r2SCAN+rVV10//rev-vdW-DF2 gives Ni(CH3N(CH3)CH2CHN(CH3)CH3)Cl2 adsorbed on Al/Ni-terminated NiAl(110) (remark: the same calculation in rev-vdW-DF2 missed its lab check; some starts fell apart, so it may be short-lived) a formation energy E_f with respect to solid nickel and gaseous CH4, NH3, HCl and H2 of 3.92 eV.

TASK predicts that beta-ZrSi (remark: not checked against measurements) has a ballistic-limit conductance per cross-sectional area, current crossing the (001) plane of 0.343 ×10¹⁵ S/m², a ballistic-limit conductance per cross-sectional area, current crossing the (100) plane of 0.302 ×10¹⁵ S/m², a ballistic-limit conductance per cross-sectional area, current crossing the (010) plane of 0.290 ×10¹⁵ S/m², a ballistic-limit conductance per cross-sectional area, current crossing the (110) plane of 0.307 ×10¹⁵ S/m², a ballistic-limit conductance per cross-sectional area, current crossing the (101) plane of 0.303 ×10¹⁵ S/m² and a ballistic-limit conductance per cross-sectional area, current crossing the (011) plane of 0.345 ×10¹⁵ S/m².